Computed values

* CaVO2(PO4) (space group P21/c): r²SCAN mean atoms-in-molecules (AIM) basin volume for Ca 12.3 Å³, mean atoms-in-molecules (AIM) basin volume for V 6.5 Å³, mean atoms-in-molecules (AIM) basin volume for P 2.7 Å³, mean atoms-in-molecules (AIM) basin volume for O 14.1 Å³
* magnesium hafnium zirconium nitride MgHfZr2N (space group P4/mmm): r²SCAN volume per atom 18.2 Å³/atom
* C7H16AgB11N4 (space group P-1): r2SCAN+rVV10 m*_DOS (electrons) 6.5 m_0, conduction-band effective DOS at 300 K 4.2e+20 cm⁻³, energy separation between the two lowest conduction bands 0.17 eV, effective hole mass 32 m_0, valence-band density-of-states effective mass 15 m_0, N_v at 300 K 1.5e+21 cm⁻³
* silver gold bromide AgAuBr4 (space group C2/c): r2SCAN+rVV10 electron band mass 0.81 m_0